Computed values

Task: estimate the DFT (r2SCAN) result for the F-C pair (Fᵢ–Cᵢ) in 4H-CSi (polytype 4H, total charge Q = -3) (remark: such values missed their lab check; the frozen core may make Si's shifts 10 to 20% too large).
Answer: initial-state chemical shift of the silicon 2p binding energy for one atom 1.4 Å from the centre of the defect, referenced to the perfect lattice -2.12 eV, initial-state chemical shift of the silicon 2p binding energy for one atom 2.1 Å from the centre of the defect, referenced to the perfect lattice -1.23 eV, initial-state chemical shift of the silicon 2p binding energy for one atom 2.6 Å from the centre of the defect, referenced to the perfect lattice -1.33 eV, initial-state chemical shift of the silicon 2p binding energy for one atom 2.7 Å from the centre of the defect, referenced to the perfect lattice -1.35 eV, initial-state chemical shift of the silicon 2p binding energy for one atom 2.8 Å from the centre of the defect, referenced to the perfect lattice -0.71 eV and initial-state chemical shift of the silicon 2p binding energy for one atom 2.9 Å from the centre of the defect, referenced to the perfect lattice -0.72 eV

Q: What does DFT (r2SCAN) give for Hf on Si's site next to interstitial O in β-Si3N4 (space group P63/m) (charge -2) (remark: such values missed their lab check)?
A: The initial-state chemical shift of the silicon 2p binding energy for one atom 6.2 Å from the centre of the defect, referenced to the perfect lattice is -1.54 eV.